{"compound": "Rb4OICl", "space_group": "No. 63", "method": "r2SCAN+rVV10", "distance to the next valence band [eV]": 0.00}
{"compound": "Ag4SF", "space_group": "No. 2", "method": "DFT (r2SCAN)", "distance to the next valence band [eV]": 1.07}